Simulation summary

Calculations on the reaction Ru(Me-amd)2(CO)2* → Ru(CH3NC(CH3)NCH2)(Me-amd)(CO)2* + H* on Ru(0001) precovered with 12.6 Si per nm² (1.59 nm² cell, Me-amd: N,N'-dimethylacetamidinate) with optB88-vdW//rev-vdW-DF2 (remark: the same calculation in rev-vdW-DF2 missed its lab check on clean surfaces' barriers; the surface itself rearranges; an adsorbed state may be short-lived; the layer has a lower arrangement that the search missed; the search may have missed a lower arrangement of the layer) yield an activation energy from the adsorbed reactant of 0.60 eV.
With optB88-vdW//rev-vdW-DF2, we obtain for the splitting of an acac ligand from adsorbed Ir(acac)3, giving adsorbed Ir(acac)2 and co-adsorbed acac, on the iridium (211) surface precovered with 5.5 CH3 per square nanometre (1.82 nm² cell, acac: acetylacetonate) (remark: the same calculation in rev-vdW-DF2 missed its lab check on clean surfaces' barriers) an activation energy from the adsorbed reactant of 2.53 eV and an E_a,app (from the gas-phase reactant) of 1.18 eV.